r²SCAN run on SrCu3InS4 (space group Ama2) finished: orientationally averaged effective hole mass (harmonic average) = 0.811 m0, median photon energy of the optical transitions = 5.176 eV
HSE06 run on NpSn3 (space group P4/mmm), +0.5% biaxial strain in the (100) plane finished: total magnetic moment per atom = 0.00 μB per atom
revPBE0 run on Cu2ZnSiS4 (space group Pc), -1% uniaxial strain along [100] finished: computed min. direct gap = 3.908 eV; vs expt.: unstrained Cu2ZnSiS4 (wurtz-stannite, Pmn21): smallest direct gap = 3.39 eV (single crystal, E perpendicular to c, extrapolated to 0 K, piezoreflectance)
PBEsol+DMFT run on PdIn2F5 (space group P4/mmm), under biaxial strain of +1% in the (001) plane finished: largest lasting magnetic moment of any d shell in the paramagnetic regime = 1.658 Bohr magnetons, largest unscreened (instantaneous) d-shell local moment = 1.739 Bohr magnetons
SevenNet-0+D3(BJ) (machine-learned potential) run on LiScHf2O6 (space group R3), at the lattice parameters of LiScPb2O6 finished: G_VRH = 68.87 GPa, Young's modulus (Voigt–Reuss–Hill average) = 166.8 GPa, C11 = 206.4 GPa, C12 = 64.08 GPa, C13 = 46.28 GPa, C33 = 153.0 GPa
LDA run on Sr3AsClBr2 (space group P4/mmm) finished: G_VRH = 22.47 GPa, Young's modulus (Voigt–Reuss–Hill average) = 56.51 GPa, C11 = 98.63 GPa, C12 = 10.40 GPa, C13 = 9.19 GPa
rev-vdW-DF2 run on GeIBr (space group C2/m) finished: average electron effective mass = 0.32 m0
r²SCAN run on AgTiSnS4 (space group Imma) finished: longest center-to-vertex distance in the Ag coordination polyhedron = 2.523 Å